a-In–Ga–Zn–O with cation ratio In:Ga:Zn = 2:1:2, In atom (bonded to 6 O; 3.73 Å from the defect) at an O vacancy (charge +2; the missing O was bonded to 2 In and 2 Zn; nearest metals Zn at 1.8 Å, In at 2.3 Å, Zn at 2.9 Å, In at 2.9 Å and Zn at 3.2 Å); HSE06 on r²SCAN geometries (remark: such values missed their lab check, which had only other elements; a learned potential made the glass); indium-115 quadrupolar coupling C_Q 234 MHz